Calculated properties

Measurements on Au0.5Pt0.5 (alloy) find a band gap of 0 eV (metallic, no gap). We ran HSE12s on PtAu (space group P4/nmm, No. 129) and found that its calculated band gap is 0.00 eV.
When Sc4PtCu2Al (11-20) (space group R-3m, No. 166) (4.6 Å film) is calculated with HSE, the calculated band gap is 0.00 eV.
We ran r²SCAN on a (11-20)-oriented film of MgIr2Zn6 (about 7 Å thick ({10-10} on the underlying hexagonal axes), with Cd for the outermost Zn) and found that its calculated band gap is 0.00 eV.
When SrMg5In2 (space group Immm) is calculated with HSEsol, the calculated band gap is 0.00 eV.
We ran PBEsol+DMFT on CsMnBiCl6 (11-20) (space group P312, No. 149) (3.4 Å film) and found that its calculated band gap is 2.86 eV.
When the (110) surface of SrReO3 (space group C2/m) (15.6 Å film) is calculated with HSEsol+SOC, the calculated band gap is 1.67 eV.
When Cs2GeF2Br2Cl2 (space group Fmmm, No. 69) is calculated with DD-RSH-CAM, the calculated band gap is 6.25 eV.
When CsAgO (space group I4/mmm) is calculated with vdW-DF3-opt1, the calculated band gap is 1.49 eV.
When YPt2Cu2 (100) (space group I4/mmm, No. 139) (3.7 Å film) is calculated with HSE12s, the calculated band gap is 0.00 eV.
When BaCaZn2Sn2 (space group C2/m, No. 12) is calculated with r²SCAN (remark: doubtful: it relaxed to a cell whose proportions differ from the given one's by over 8%), the calculated band gap is 0.00 eV.
We ran HISS on the (110) surface of Ti2MnIn (space group P4/mmm) (6.4 Å film) and found that its calculated band gap is 0.00 eV.
When TcCl3 (space group C2/m) is calculated with rVV10, the calculated band gap is 0.00 eV.
We ran DFT-LDA on Zn2Al7 (10-10) (space group P-31m, No. 162) (16.9 Å film) and found that its calculated band gap is 0.00 eV.
When the (100) surface of LaAg2Al2 (space group P4/nmm) (13.2 Å film) is calculated with r2SCAN+D3(BJ)-ATM, the calculated band gap is 0.00 eV.
When Cu2C2N2SeS (space group Pm) is calculated with HSE, the calculated band gap is 3.27 eV.
We ran r²SCAN on ordered AlP0.625As0.375 (space group Pm, No. 6) and found that its calculated band gap is 1.71 eV.
When the (001) surface of Zn2WO4 (space group C2/c) (10.8 Å film) is calculated with WC (remark: doubtful: the cells may differ in a second way, such as a distortion that only some of them made, so their differences needn't come from the stated change), the calculated band gap is 1.70 eV.
When Bi7SbS12 (space group Pm, No. 6) is calculated with M06-2X, the calculated band gap is 4.27 eV.
We ran HSE on Co3RhAs4P4 (space group P1, No. 1) and found that its calculated band gap is 0.70 eV.
When TaCr2S6 (space group P-31m, No. 162) is calculated with PBEsol+DMFT, the calculated band gap is 0.00 eV.
We ran HISS on the (10-10) surface of Pt5Ni (space group P-62m) (4.1 Å film) and found that its calculated band gap is 0.00 eV.
When ordered Cs0.2K0.8H (010) (space group C2/m, No. 12) (8.1 Å film) is calculated with HSE, the calculated band gap is 3.22 eV.
When MgCuP (11-20) (space group P6_3mc, No. 186) (3.9 Å film) is calculated with r²SCAN, the calculated band gap is 0.30 eV.
When Hf2Ni2Zn3 (space group C2/m, No. 12) is calculated with HISS+SOC, the calculated band gap is 0.00 eV.